Computed values

formula; space group; system; method; remark; result
superlattice of alternating (111) layers of perovskite SrZrO₃ and BaZrO₃; -; 1 and 1 cation planes in turn, stress-free, space group Pmn21, pseudocubic axes a ≤ b ≤ c; PBEsol; not checked against measurements; "mean polar displacement Δ_Zr along a 0.000 Å; mean polar off-centring of zirconium along the b axis 0.011 Å; average c-axis polar displacement of zirconium atoms 0.011 Å"
a Si dangling bond (backed by three Si) with Sb in place of the Si near the interface of Al2O3 on Si(001); -; 0.9 Å into the Si from interface 1, the upper (001) face of Si against Al2O3; HISS; "one site in one model; not checked against measurements"; passivation reaction energy (negative if exothermic) exchanging atoms with rhombohedral Sb and Si (Fermi level at mid-gap of Si) -0.73 eV
gaseous SbCl3(NHMe2); -; name: trichloro(dimethylamine)antimony; binary-encounter-Bethe (BEB) theory on Hartree-Fock orbitals with an ωB97M-V threshold; this method missed its lab check; maximum total EI cross section 21.0 Å²
aqueous conversion of [LaBr(H2O)7]²⁺ (square antiprismatic, singlet) to [LaBr(H2O)6]²⁺ (capped octahedral, singlet); -; atom balance closed with H2O(liq); PBE0-D3(BJ)/SMD//B3LYP-D4 with no outer waters; not checked against measurements; standard ΔG at 25 °C 2.0 kJ mol⁻¹
α-cristobalite SiO₂(101) surface with a single-silanol density of 4.9 nm⁻²; -; reaction O-H* + Cu(hfac)2 → O-Cu(hfac)* + Hhfac (first ligand exchange), surface supercell of 1.63 nm²; ωB97M-V//r2SCAN+rVV10; "r2SCAN+rVV10 missed its lab check on barriers; the saddle may be that of another motion"; overall activation energy, largest rise from any state to a later one, with desorption included 1.70 eV
reaction Rh(CH2CHCHCH2)(Cp)* → Rh(Cp)* + CH2CHCHCH2* on Rh(111); -; -; harmonic transition-state theory on rev-vdW-DF2; "this method missed its lab check on barriers; an adsorbate's ring lies on the surface, and has nearly left its metal; DFT didn't follow the whole path"; "200 °C forward rate constant, log10(k/s⁻¹) 6.1; 300 °C forward rate constant, log10(k/s⁻¹) 7.3; 400 °C forward rate constant, log10(k/s⁻¹) 8.1"
IGZO; No. 10; aluminum on the zinc site complexed with a zinc monovacancy (Al_Zn–V_Zn), ordered cation arrangement, net magnetization 1 μB (q = 0), 0 μB (q = -1); r2SCAN + one-dimensional multiphonon theory with HSE06 coupling; "one charge is never the lowest (negative U); from an extrapolated curve; such values missed their lab check badly, and real capture can be far faster"; hole trapping cross-section at 300 K, direct multiphonon mechanism, trap charge -1 before capture 4.5e-15 cm²
F occupying the oxygen site in amorphous 1:3:6 In-Ga-Zn oxide; -; O site, original bond lengths 1.79 Å (Ga), 1.90 Å (Zn), 2.00 Å (Zn); r2SCAN; "a learned potential made the glass; not checked against measurements; one site in one model; may include the glass's own relaxation; a lower form of another sort isn't counted"; Fermi level, counted upwards from the conduction band minimum, at which the ion takes two electrons and parts into a neutral O vacancy and a distant ion (charge +1) 0.32 eV
fluorine-terminated m-HfO₂(001) with a bridging F density of 7.6 nm⁻²; -; "surface Hf atom (bonded to 4 O and 2 F, and to F of the adsorbate; 1.0 Å below the adsorbate-free surface's top heavy atom) beside intact adsorbed BF3, surface coverage 0.95 nm⁻²"; PBEsol ΔSCF on r2SCAN+rVV10 geometries; "its lab check passed, but had no case like this; one of several forms of this termination; the surface is metastable, as it has a lower form; less sure for a transition metal in a compound"; Hf 4f7/2 relative binding energy (substrate line set to zero) 0.29 eV
hydrogenated amorphous silicon carbonitride (a-SiCN:H, 21 at.% H, Si₄₆N₃₂C₂₆H₂₈ cell); -; reaction Si-N + H2 → Si-H + H-N of one molecule with one Si-N bond, one representative bond, length 1.81 Å, reacting Si center with 3 N and 1 C neighbors, departing N with 3 Si at 113° and 121° relative to the bond; transition-state theory on r2SCAN+rVV10; "not checked against measurements; the glass is a bond-switching model; other bonds change too; this glass's gap and easiest reactions may be those of defects; no tunnelling or back reaction"; "log10(k/s⁻¹) at 400 °C, with the molecule already next to the bond -1.8; log10 of the rate in s⁻¹, normalized per bond, at the equilibrium gas loading for 1 bar and 400 °C -12.4; log10(k/s⁻¹) at 900 °C, with the molecule already next to the bond 4.0; log10 of the rate in s⁻¹, normalized per bond, at the equilibrium gas loading for 1 bar and 900 °C -4.3"
cubic Y2O3; Ia-3; Si on Y's site next to a vacancy of O, charge +1, C1 symmetry, local vibrational mode: the 2nd highest of 3; HSE06 at r2SCAN's lattice; its lab check passed, but had no case like this; harmonic frequency ω 684 1/cm
silicon; No. 227; interstitial Be at the perfect 60° dislocation, Burgers vector 1/2⟨110⟩, line along ⟨110⟩, glide plane (111), core structure: glide set, with a 5/7 ring and its core atoms paired along the line, one defect per 15.4 Å of line; r2SCAN; this method missed its lab check; "segregation energy to the dislocation with E_F at VBM + 0.21 eV, sign chosen so that positive means attraction 1.17 eV; segregation energy to the dislocation with E_F at VBM + 0.34 eV, sign chosen so that positive means attraction 1.30 eV"
hydroxyl-terminated hexagonal La₂O₃(0001) with a surface OH density of 10.0 nm⁻²; -; "O atom (in AlClHO; bonded to H and Al; accepting an H bond from O) of the adsorbed product of the step O-AlMeCl* + H2O → O-AlCl(OH)* + CH4 (earlier: AlMe2Cl monomer binds at O-H and loses Me as CH4), surface coverage 0.83 nm⁻²"; r2SCAN+rVV10; "one of several forms of this termination; the surface is metastable, as it has a lower form; the product may have lower forms"; "O-H bond distance 0.96 Å; O-Al bond distance 1.73 Å; r(H···A) as hydrogen-bond acceptor from O–H 2.04 Å; height h above the top non-H atom of the adsorbate-free slab 2.1 Å"
Aurivillius-phase strontium bismuth tantalate; No. 36; palladium in an interstitial position (Pdᵢ); HSE06; "a lower state may be missing; less sure for a partly filled d or f shell; the host's gap is unsure; this method missed its lab check"; "(+2/+1) CTL above the VBM 2.38 eV; (+2/+1) CTL below the CBM 1.38 eV; (+1/0) CTL above the VBM 2.66 eV; (+1/0) CTL below the CBM 1.10 eV"
HZO; No. 7; aluminum on the zirconium site complexed with hydrogen in an interstitial position (Al_Zr–Hᵢ), overall spin moment 0 μB when the defect charge is 0, 1 μB when it is -1; DD-r2SCAN; one charge is never the lowest (negative U); "(0/-1) CTL above the VBM 5.77 eV; (0/-1) CTL below the CBM 0.56 eV"
lone zirconium atom on a free-standing one-layer 1T-ZrS₂ membrane with two S vacancies, one in each face and as near each other as possible; -; adatom at its binding site; r2SCAN+rVV10; this method missed its lab check; absolute out-of-plane displacement from the sheet mid-plane 2.33 Å